First-principles data

According to HISS, L12 TiIr3 (space group Pm-3m) (at 6 GPa) has a computed bandgap energy of 0.0 eV.

According to vdW-DF-cx, W6CoPtNi4 (space group Amm2) ((100) plane strained biaxially by -3%) has a computed bandgap energy of 0.0 eV.

At the r2SCANh level, AgVO3 (space group R-3) shows a computed bandgap energy of 2.6 eV.

At the CAM-B3LYP level, TeAsI (space group P21/m) ((100) plane strained biaxially by +1.2%) shows a computed bandgap energy of 3.5 eV.

According to PBE0-1/3, MgBeHg4Se6 (space group P3m1) has a computed bandgap energy of 1.5 eV.

At the DFT (r2SCAN) level, ZnRh7 (space group Fm-3m) shows a computed bandgap energy of 0.0 eV.

At the DFT-PBEsol level, V6WFe (space group Amm2) (+1% biaxial strain in the (001) plane, other dimensions held) shows a computed bandgap energy of 0.0 eV.

According to r2SCAN+D3(BJ), C2H12F6N6Ti (space group C2/m) (external pressure of 8 GPa) has a computed bandgap energy of 3.0 eV.

At the DFT-PBEsol level, anti-Ruddlesden–Popper Ca4As2O shows a computed bandgap energy of 1.1 eV.

According to HSE12, LaPtPb2Si (space group I4mm) (-2.4% uniaxial strain along [110]) has a computed bandgap energy of 0.0 eV.

In the lab, unstrained NbRu3 (phase not stated) shows a band gap of 0 eV (a metal, no gap). At the r2SCAN+rVV10 level, NbRu3 (space group I4/mmm) (uniaxial strain ∥ [001]: -1.2%) shows a computed bandgap energy of 0.0 eV.

According to hybrid DFT (HSE06), In2AlPAs2 (space group Pm) has a computed bandgap energy of 1.1 eV.

At the BEEF-vdW level, Y3NiLiCuAl3 (space group P-62c) ((0001) plane strained biaxially by +2.4%) shows a computed bandgap energy of 0.0 eV.

According to hybrid DFT (HSE06), YF3 (space group Pmmn) has a computed bandgap energy of 9.2 eV.

In the lab, SrCu2GeS4 (trigonal) shows a band gap of 2.8 eV. At the DFT (r2SCAN) level, SrCu2GeS4 (space group I-42m) shows a computed bandgap energy of 1.1 eV.

According to M06, Ag2SbGaSe4 (space group Aem2) has a computed bandgap energy of 1.8 eV.

At the DFT (r2SCAN) level, ordered ZnTe0.75S0.25 (space group Amm2) shows a computed bandgap energy of 1.1 eV.

At the hybrid DFT (HSE06) level, Be2Zn3S5 (space group R3m) shows a computed bandgap energy of 3.9 eV.

According to hybrid DFT (HSE06), Hf2S (space group P63/mmc) has a computed bandgap energy of 0.0 eV.

According to hybrid DFT (HSE06), KRhSe2 (space group R-3m) has a computed bandgap energy of 1.8 eV.

According to hybrid DFT (HSE06), Sr2NiF6 (space group Cmce) has a computed bandgap energy of 4.9 eV.

According to DFT-PBEsol, CuCo4 (space group I4/m) has a computed bandgap energy of 0.0 eV.

Experiment gives RuP4 (r, CdP4 type, P21/c) a band gap of 0.38 eV (powder, 300 to 500 K, thermal gap, twice the resistivity activation energy, resistivity vs temperature). According to r2SCAN+rVV10, RuP4 (space group C2221) has a computed bandgap energy of 0.9 eV.

At the DFT (r2SCAN) level, C7H6N2 (space group P21) (external pressure of 2 GPa) shows a computed bandgap energy of 3.4 eV.